1. a-HfO<sub>2</sub>/ML-WSe<sub>2</sub>, Se atom (bonded to 3 W at 2.51 to 2.52 Å; 3.1 Å from the defect's centre; 1.6 Å into the monolayer WSe2 from the interface) at an O dangling bond (backed by two Hf) with F in place of the O (charge 0; 1.4 Å into the amorphous HfO2 from the interface) in a stack: PBEsol ΔSCF on HSE06+D3(BJ) geometries (remark: atoms' shifts narrowly missed their lab check; one small model of the interface) Se 3d CLS referenced to the mean line inside the monolayer WSe<sub>2</sub> without the defect -0.05 eV, initial-state part of the Se 3d shift (relative to the mean line inside the monolayer WSe2 without the defect) -0.05 eV, final-state (screening) part of the Se 3d shift (relative to the mean line inside the monolayer WSe2 without the defect) 0.00 eV
2. otherwise bare InSb(110), reaction H2(g) + Cl* → H* + HCl(g) (exchange with a surface group; the molecule's H atom bonds to the surface group's Cl atom, and the rest of the molecule stays on the surface) at a surface In atom, co-adsorbed H on an adjacent Sb, slab supercell with 1.80 nm² surface area per side: r²SCAN+rVV10 (remark: not checked against measurements) E<sub>ads</sub> before reaction (negative = bound) -0.09 eV, overall reaction energy, from separated reactants to separated products 1.31 eV, energy change from separated reactants to products still adsorbed on the surface 0.81 eV, ΔE<sub>des</sub> of the gaseous product 0.50 eV
3. elementary step Si<sub>2</sub>Cl<sub>6</sub>* → SiCl<sub>2</sub>SiCl<sub>3</sub>* + Cl* on tetragonal MoSi<sub>2</sub>(112) (Si termination) with C<sub>6</sub>H<sub>6</sub> pre-adsorbed at 1.8 per nm², lateral cell area: 1.65 nm²: r²SCAN+rVV10//rev-vdW-DF2 (remark: the same calculation in rev-vdW-DF2 missed its lab check on clean surfaces' barriers) energy barrier for the surface reaction from the adsorbed initial state 0.73 eV, transition-state energy referenced to the vapor-phase reactant -0.01 eV
4. amorphous In-Zn oxide (In:Zn = 1:3), O atom (bonded to 2 In and 2 Zn; to 2 In and 1 Zn without the defect; 2.69 Å from the defect) at an O vacancy holding two H (charge +2; as one H on metal and a hydroxyl; the missing O was bonded to 3 In and 1 Zn; nearest metals Zn at 1.7 Å, In at 2.0 Å, In at 2.6 Å, In at 3.0 Å and In at 3.6 Å): HSE06 on r²SCAN geometries (remark: such values missed their lab check; a learned potential made the glass; the sign means little, as η is near 1) nuclear quadrupole coupling constant C_Q of ¹⁷O 2.41 MHz
5. β-Si<sub>3</sub>N<sub>4</sub>(0001) with 6.0 NH<sub>2</sub>/nm² and 6.0 NH/nm², band of the symmetric N-H stretch of hydrogen-bonded NH2 bonded to Hf and Si (one mode per cell) at the reacting site after the step N-H* + HfI4 → N-HfI3* + HI, A<sub>cell</sub> = 1.5 nm²: r²SCAN+rVV10 (remark: such values missed their lab check in r2SCAN+rVV10; the product may have lower forms) harmonic vibrational frequency 3398 cm-1, harmonic wavenumber after deuteration (H → D) 2458 cm-1
6. amorphous In-Ga-O with In:Ga = 1:1, Ga atom (bonded to 4 O; 3.38 Å from the defect) at interstitial H (charge +1; as a hydroxyl; nearest metals In at 2.5 Å, In at 2.6 Å, In at 2.7 Å, Ga at 2.8 Å and Ga at 2.8 Å): LAK on r²SCAN geometries (remark: such values missed their lab check; a learned potential made the glass; includes a lasting rearrangement of the glass; the sign means little, as η is near 1) ⁷¹Ga quadrupolar coupling constant C_Q 19.0 MHz
7. gallium phosphide, chromium replacing gallium, charge -2, spin 5/2, about Td symmetry, nucleus: Ga with 4 P at 2.36 to 2.37 Å, 5.44 Å from the atom with the most spin, mean of 6 alike: HSE06 site spin magnetisation (Voronoi-cell integration) 0.001 electrons
8. polar orthorhombic ZrO<sub>2</sub> (space group Pca2_1) with 3.12% of the cations replaced by Al and 3.12% by V, zero stress, single Zr<sub>30</sub>AlVO<sub>64</sub> SQS cell, homogeneous polarization switching with polar and spacer layers interchanged: r²SCAN+rVV10 volume per cation at the transition state 33.80 Å3, computed band-gap energy (at the transition state) 2.37 eV
9. amorphous Al<sub>2</sub>O<sub>3</sub> on an amorphous InGaZn<sub>4</sub>O<sub>7</sub> substrate, O atom (bonded to 3 Al at 1.72 to 1.88 Å and 1 Zn at 2.08 Å; 2.4 Å from the defect's centre; 2.0 Å into the amorphous Al2O3 from the interface) at an O vacancy (charge +2; 0.1 Å into the amorphous Al2O3 from the interface) in a stack: r²SCAN ΔSCF on HSE06 geometries (remark: atoms' shifts narrowly missed their lab check; one small model of the interface; includes a wider rearrangement of the stack) E<sub>B</sub> − ⟨E<sub>B</sub>⟩ for O 1s (average taken inside the amorphous Al<sub>2</sub>O<sub>3</sub> without the defect) 0.82 eV
10. amorphous Ga-Zn-O with Ga:Zn = 1:1, 20 non-hydroxyl O atoms (those within 4 Å of the defect) at an O vacancy holding two H (charge +2; as one H on metal and a hydroxyl; the missing O was bonded to 2 Ga and 1 Zn; nearest metals Ga at 1.8 Å, Zn at 2.2 Å, Ga at 2.9 Å, Zn at 3.1 Å and Ga at 3.2 Å): r2SCAN (remark: not checked against measurements; a learned potential made the glass; without the cell's charged background, about 0.2 eV higher per unit of positive charge) average defect-induced change in the initial-state O 1s binding energy of the same atoms 0.16 eV
11. F-43m AlSb host with silicon incorporated at 3.12% of the antimony lattice positions (5.4×10²⁰ cm⁻³), ordered neutral dopants, r2SCAN+rVV10 lattice parameters of the pristine host, spin-orbit coupling neglected: r2SCAN (remark: not checked against measurements) free-hole-to-acceptor ratio p/N<sub>A</sub> 1
12. hydroxylated α-Al2O3(1-102), with 4.1 terminal OH and 4.1 bridging OH per nm², surface O atom (bonded to H and Al, and to Si of the adsorbate; accepting an H bond from O, donating an H bond to Cl; 0.2 Å above the adsorbate-free surface's top heavy atom) beside reacted SiMe3Cl (split into C3H9Si (on O) and Cl (on Al)), coverage 0.82 per nm²: r²SCAN on r²SCAN+rVV10 geometries (remark: other products may be lower) Bader charge on O in the ground state -1.55 e, O Bader charge (core-hole state, incl. hole charge) -0.93 e
13. entrance-channel complex of the gas-phase MoH<sub>3</sub>Cl + AlH<sub>3</sub> → MoH<sub>4</sub> + AlH<sub>2</sub>Cl exchange reaction, triplet state: ωB97X-D3(BJ) Mo–Cl separation for the bond that undergoes scission in the reaction 2.28 Å, molybdenum-chlorine bond order from Mayer analysis for the bond that the reaction breaks 1.00, Al–H separation for the bond that undergoes scission in the reaction 1.75 Å, aluminum-hydrogen bond order from Mayer analysis for the bond that the reaction breaks 0.43, Mo–H distance (bond formed in the reaction) 1.80 Å, Mayer bond order of the new Mo–H bond made by the reaction 0.52
14. a shorted capacitor of wurtzite Al0.67Sc0.33N (0001) between Ti-ended TiN(111) electrodes, 8 cation planes thick, ordered alloy with zigzag chains of the rarer cation, rock-salt TiN strained to fit the film, single domain, with Al in place of the metal of the electrode's first plane at its top interface, polarized toward the top interface, at the interface that the polarization points away from: r²SCAN+rVV10 (remark: not checked against measurements; the electrode is strained by up to 5.6%) surface density of contacts between the film's N and the electrode's Ti 25.3 per nm², smallest interatomic separation between film-side N and electrode-side Ti 2.23 Å, mean contact distance d(N_film–Ti_electrode) 2.29 Å, surface density of contacts between the film's Al and the electrode's Ti 14.5 per nm², smallest interatomic separation between film-side Al and electrode-side Ti 2.61 Å, mean contact distance d(Al_film–Ti_electrode) 2.87 Å
15. loss of one F atom from adsorbed CH<sub>3</sub>F to the Al/Ru-terminated RuAl(110) surface, leaving CH<sub>3</sub>* and F*: harmonic transition-state theory on RPBE//rev-vdW-DF2 (remark: the saddle is mainly another motion than the bond's breaking; further bonds break past the saddle) base-10 logarithm of the per-site reverse rate constant in s⁻¹ at 300 °C and unit coverages -1.3, log₁₀ of the surface reaction probability per collision from the gas phase at 300 °C -8.4
16. reaction Hf(HN(CH3)2)(N(CH3)2)2(NH2)(Cp)* → Hf(N(CH3)2)2(NH2)(Cp)* + HN(CH3)2* on Hf/N-terminated HfN(100): harmonic transition-state theory on rev-vdW-DF2 (remark: this method missed its lab check on barriers; only an estimate, as no saddle converged) log10 of the forward rate constant in s⁻¹ at 200 °C 11.4, log10 of the forward rate constant in s⁻¹ at 300 °C 11.9, log10 of the forward rate constant in s⁻¹ at 400 °C 12.2, base-10 logarithm of the per-site reverse rate constant in s⁻¹ at 300 °C and unit coverages 4.4
17. bare WC(0001), ending in W, ordered monolayer of the amine C4H11N (R-NH2 → RNH2*, R = butyl): rev-vdW-DF2 (remark: not checked against measurements; a small difference, which magnifies errors) differential reaction energy per molecule from 3.90 to 4.55 molecules/nm² (negative = favorable) -1.1 eV, differential reaction energy per molecule from 4.55 to 5.47 molecules/nm² (negative = favorable) -0.7 eV
18. NiAl<sub>3</sub> (space group Pnma, No. 62), off-center C_Al, Al 8d site: r²SCAN + defect scattering theory (remark: not checked against measurements; another form has nearly the same energy) direction-averaged residual resistivity per atomic percent in the dilute limit 33.7 μΩ cm per at.%, residual resistivity increase per at.% of defects along [100], dilute limit 35.2 μΩ cm per at.%, b-axis residual resistivity per atomic percent in the dilute limit 28.0 μΩ cm per at.%, c-axis residual resistivity per atomic percent in the dilute limit 38.0 μΩ cm per at.%
19. HZO (space group Pc, No. 7), fluorine-aluminum pair (F<sub>O</sub>–Al<sub>Zr</sub>), polar orthorhombic phase, Hf and Zr in alternate (001) planes, charge +1, spin 1/2, on the O site with 2 Hf and 1 Zr at a mean 2.11 Å, about C1 symmetry, nucleus: Hf with 7 O at 2.05 to 2.29 Å, 3.64 Å from the atom with the most spin: DD-PBE0 on HSE06 geometries (remark: a lower, rearranged state exists; the isotropic part lacks core polarization) ¹⁷⁷Hf isotropic hyperfine parameter a<sub>iso</sub> -3.98 MHz, axial part (A∥ − A<sub>iso</sub>)/2 of the ¹⁷⁷Hf hyperfine tensor 0.35 MHz
20. additional cobalt atom in the amorphous TeO<sub>2</sub> matrix, ε<sub>F</sub> = E<sub>g</sub>/2, referenced to the VBM: HSE06 on r²SCAN geometries (remark: not checked against measurements; a learned potential made the glass) stable charge state q 2 e
21. hydroxylated wurtzite ZnO(0001) slab with 5.6 bridging OH per square nanometre, etch step *Zn + *OH + HF(g) + H2O(g) → *Zn-F + H2O(g) + H2O(g) (HF turning OH into H2O, with H2O as the proton's relay), 1.08 nm² slab model: HSE06-D3(BJ)//r²SCAN+rVV10 (remark: not checked against measurements; a better way to the gas may need less; other bonds change too; the polar slab has an unscreened field) total desorption energy of the two gaseous products 2.52 eV
22. the first transition state in the aqueous oxidation of the Si-Ge bond of SiF3-Ge(SiH3)3 (a cluster model of SiGe) by H2O2, 3 further explicit waters, etchant at 1 mol/L, multistep oxidation; at this point: Si-O forms and H transfer: B3LYP-D4/C-PCM Si–Ge_LG distance (LG: leaving group) 2.390 Å, imaginary-mode frequency ν<sub>i</sub> (magnitude) 409 cm-1, length of the forming Si–O bond 1.908 Å, angle between the forming bond and the leaving-group bond 92 deg
23. zinc- and oxygen-doped cubic rocksalt Al<sub>0.67</sub>Sc<sub>0.33</sub>N (8.33% of cation sites and 8.33% of anion sites, respectively), zero stress, one Al<sub>28</sub>Sc<sub>16</sub>Zn<sub>4</sub>N<sub>44</sub>O<sub>4</sub> special quasirandom structure (SQS): r²SCAN+rVV10 (remark: this method missed its lab check) ΔE vs. wurtzite (B4) 119.4 meV per formula unit
24. the gas-phase oxidative addition Rh(EtCp)(CO) + H2O → RhH(EtCp)(OH)(CO): transition-state theory with Eckart tunneling on r²SCAN-D4//ωB97X-D3(BJ) (remark: the same calculation in ωB97M-V missed its lab check on rates; may be far slower at low pressure) log₁₀ of the rate coefficient in cm³ molecule⁻¹ s⁻¹ at 100 °C in the high-pressure limit -12.4, log₁₀ of the rate coefficient in cm³ molecule⁻¹ s⁻¹ at 200 °C in the high-pressure limit -12.8, log₁₀ of the rate coefficient in cm³ molecule⁻¹ s⁻¹ at 300 °C in the high-pressure limit -12.9, log₁₀ of the rate coefficient in cm³ molecule⁻¹ s⁻¹ at 400 °C in the high-pressure limit -13.0
25. monoclinic hafnia, hydrogen-tungsten pair (H<sub>i</sub>–W<sub>Hf</sub>), spin-polarized, total moment 2 μB at charge state -1 and 1 μB at charge state -2, not the lowest-energy structure but a metastable one at charge state -2: DD-r²SCAN ΔQ (-1/-2) 3.93 amu^½ Å, maximum atomic displacement between charge states -1 and -2 0.38 Å
26. As-doped γ-InSe (space group R3m), 2% As on the Se sublattice, 3.4×10²⁰ cm⁻³, bulk van der Waals crystal, ordered neutral dopants on the site next to 3 In in the layer's lower half along z, lattice fixed at undoped-host r2SCAN+rVV10 values, 3m site, without spin-orbit coupling: r²SCAN on r²SCAN+rVV10 geometries (remark: the same calculation in HSE06 missed its lab check; another form is close in energy, and other methods may prefer it) computed dopant-induced band-gap change ΔE<sub>g</sub> between host-derived band edges -0.057 eV
27. amorphous In-Zn-O with In:Zn = 1:2, 11 non-hydroxyl O atoms (those within 4 Å of the defect) at interstitial H (charge -1; as a hydroxyl; nearest metals Zn at 2.4 Å, Zn at 2.4 Å, In at 2.6 Å, In at 2.7 Å and Zn at 2.7 Å): r2SCAN (remark: not checked against measurements; a learned potential made the glass; it may ionize in a larger cell; metals trap two of the electrons, and in HSE06 such forms are almost never as stable as charge +1; includes a lasting rearrangement of the glass; without the cell's charged background, about 0.2 eV higher per unit of positive charge) average defect-induced change in the initial-state O 1s binding energy of the same atoms -0.08 eV
28. tungsten (space group Im-3m, No. 229), F randomly substituted for W, concentration of 6.0 per 100 host sites: PBEsol (remark: many defects may have changed form on relaxing) mass density 18.7 g/cm3, ΔV/V<sub>0</sub> vs. the defect-free crystal with equal site count (uncertainty ≥ 0.5 percentage points) -0.7 %
29. amorphous indium gallium zinc oxide with an atomic ratio of In:Ga:Zn = 1:4:1, Ga atom (bonded to 4 O; 3.75 Å from the defect) at interstitial H (charge +1; as a hydroxyl; nearest metals Ga at 2.4 Å, Zn at 2.5 Å, In at 2.6 Å, In at 2.8 Å and Zn at 3.4 Å): r2SCAN (remark: such values missed their lab check; a learned potential made the glass; the sign means little, as η is near 1) ⁷¹Ga quadrupolar coupling constant C_Q -16.9 MHz, quadrupolar asymmetry 0.91
30. amorphous In-Ga-Zn oxide (In:Ga:Zn = 2:1:3), hydroxyl's O at interstitial H (charge +1): HSE06 on r²SCAN geometries (remark: such values missed their lab check; a learned potential made the glass; some sites include a lasting rearrangement of the glass) mean absolute ¹⁷O NQCC (C_Q) of 29 oxygen sites 5.16 MHz, minimum magnitude of the ¹⁷O quadrupolar coupling constant C_Q over 29 sites 2.97 MHz, ¹⁷O NMR quadrupolar coupling magnitude abs(C_Q), highest of 29 sites 6.82 MHz, 1σ spread in the magnitude of C_Q(¹⁷O) across 29 sites 0.97 MHz, mean magnitude of the ¹⁷O quadrupolar coupling constant C_Q over the 8 sites coordinated by 2 In and 1 Zn 5.09 MHz, ¹⁷O NQCC magnitude abs(C_Q), averaged over the 3 sites where it is bonded to 3 In 5.50 MHz
31. EtCpH adsorbed on the Rh(100) surface, EtCpH: 1-ethylcyclopentadiene: rev-vdW-DF2 ZPE change on adsorption -0.05 eV, net adsorbate charge (Bader partitioning of the electron density) -0.18 e, adsorbate-induced work function change, one adsorbate per 1.16 nm² -0.81 eV, wavenumber of the stiffest harmonic adsorbate mode 3013 cm-1
32. HfSSe/ZrS<sub>2</sub> heterobilayer (HfSSe on top, ordered Se-Hf-S from the bottom) at the midpoint between the AbC AcB and AbC BaC stackings, stacking written from the bottom layer up, anion sites capitalized, lattice mismatch fully accommodated by strain: HSE06-D3(BJ) on r²SCAN+rVV10 geometries (remark: not checked against measurements; sensitive to the layer spacing, which this method didn't relax) stacking energy with respect to AbC AcB 22.51 meV per unit cell